Simulation summary

With r2SCAN, we obtain for a neutral Pd vacancy defect in AuPd in C2/m, no. 12 (supercell of 36 atoms) a density of states N(E) averaged over approximately EF ± 0.4 eV of 0.829 states/eV per atom.
With BEEF-vdW, we obtain for a neutral C interstitial in SrAu2Ga2 in P4/nmm (30-atom cell) a density of states N(E) averaged over approximately EF ± 0.4 eV of 0.403 states/eV per atom.
Calculations on In substituting for Al in Al2GaMgZn in I4mm, no. 107 (substituted fraction x = 1/10) with r2SCAN yield a density of states N(E) averaged over approximately EF ± 0.4 eV of 0.215 states/eV per atom.
With r2SCAN, we obtain for neutral Ga on the vanadium site (site 2 of 2) in GaNV3 in Cmcm, no. 63 (supercell of 30 atoms) a density of states N(E) averaged over approximately EF ± 0.4 eV of 0.667 states/eV per atom.
With MS-PBEl, we obtain for Ga substituting for Fe (next to 8 Fe) in Fe3Al in Fm-3m (4.17% Ga) a density of states N(E) averaged over approximately EF ± 0.4 eV of 0.847 states/eV per atom, a spin polarization around the Fermi energy of -49.39 %, a M_tot per cell of 53.15 μB and a largest single-site spin moment (m_max) of 2.496 μB.
With PBEsol, we obtain for Hf substituting for V in VGa2O4 in Imma (1 in 4) a density of states N(E) averaged over approximately EF ± 0.4 eV of 0.313 states/eV per atom, a spin polarization around the Fermi energy of 14.76 %, a M_tot per cell of 2.799 μB and a largest single-site spin moment (m_max) of 1.953 μB.
Calculations on a neutral Sc-on-Ga antisite (10-fold site) in ScPt2Ga7 in I4/mmm (30-atom cell) with PBEsol yield a density of states N(E) averaged over approximately EF ± 0.4 eV of 0.288 states/eV per atom.
With HSE03, we obtain for Mo substituting for Si in SiZr2 in I4/mcm, no. 140 (substituted fraction x = 1/8) a density of states N(E) averaged over approximately EF ± 0.4 eV of 0.613 states/eV per atom.
With HSE06, we obtain for Al6CoNiPt2 in Pm, no. 6 a density of states N(E) averaged over approximately EF ± 0.4 eV of 0.238 states/eV per atom.
With r2SCAN, we obtain for a neutral interstitial He atom in AgCuLaZn3 in P-6m2, no. 187 (supercell of 36 atoms) a density of states N(E) averaged over approximately EF ± 0.4 eV of 0.424 states/eV per atom.
Calculations on a neutral Pt vacancy defect in GePd3Pt3Si2 in P3, no. 143 (supercell of 27 atoms) with HISS yield a density of states N(E) averaged over approximately EF ± 0.4 eV of 0.170 states/eV per atom.
With GFN1-xTB (tight binding), we obtain for a neutral Ti vacancy defect (site 2 of 3) in Se3Ti2 in P-31c, no. 163 (supercell of 40 atoms) (remark: doubtful: it relaxed to a cell whose proportions differ from the given one's by over 8%) a density of states N(E) averaged over approximately EF ± 0.4 eV of 2.657 states/eV per atom.
Calculations on Cu substituting for Au (6-fold site) in Au3Ni3Te8 in R-3m, no. 166 (substituted fraction x = 1/6) with SOGGA yield a density of states N(E) averaged over approximately EF ± 0.4 eV of 0.609 states/eV per atom.
Calculations on Sb substituting for As in AsNiPt5 in Pmmm, no. 47 (substituted fraction x = 1/4) with PBEsol yield a density of states N(E) averaged over approximately EF ± 0.4 eV of 1.096 states/eV per atom, a M_tot per cell of 0.000 μB and a largest single-site spin moment (m_max) of 0.678 μB.
Calculations on Ga4NP2Sb in Pmm2, no. 25 with PBEsol yield a density of states N(E) averaged over approximately EF ± 0.4 eV of 0.179 states/eV per atom.
With rVV10, we obtain for Sn4S4Se3Te in Pm a density of states N(E) averaged over approximately EF ± 0.4 eV of 0.188 states/eV per atom.
Calculations on rock-salt YP in Fm-3m with HSE06 yield a density of states N(E) averaged over approximately EF ± 0.4 eV of 0.048 states/eV per atom.
Calculations on AlPb2Ti5 in I4/mcm, no. 140 with EV93 yield a density of states N(E) averaged over approximately EF ± 0.4 eV of 1.113 states/eV per atom.
With optB88-vdW, we obtain for neutral Mg on the Pt site (next to 2 Mg and 10 Pt) in MgPt3 in Cmmm, no. 65 (supercell of 32 atoms) a density of states N(E) averaged over approximately EF ± 0.4 eV of 0.617 states/eV per atom.
With HSE03, we obtain for neutral Pt on the Mg site in MgPt2Sc3 in Pmc2_1, no. 26 (supercell of 24 atoms) a density of states N(E) averaged over approximately EF ± 0.4 eV of 0.655 states/eV per atom.
Calculations on Mo5W7 in C2/m, no. 12 with HSE12s yield a density of states N(E) averaged over approximately EF ± 0.4 eV of 0.387 states/eV per atom.
Calculations on Sr substituting for Lu in Lu3TlC in Pm-3m (1 in 24) with SG4 yield a density of states N(E) averaged over approximately EF ± 0.4 eV of 0.452 states/eV per atom.
Calculations on Al3Cu2Sr in Cmcm, no. 63 with r2SCAN yield a density of states N(E) averaged over approximately EF ± 0.4 eV of 0.217 states/eV per atom.
Calculations on La substituting for Pu in B2Fe3Pu in P6/mmm, no. 191 (La doping level: 25%) with LDA yield a density of states N(E) averaged over approximately EF ± 0.4 eV of 1.210 states/eV per atom, a spin polarization around the Fermi energy of 53.69 %, a M_tot per cell of 7.077 μB and a largest single-site spin moment (m_max) of 3.816 μB.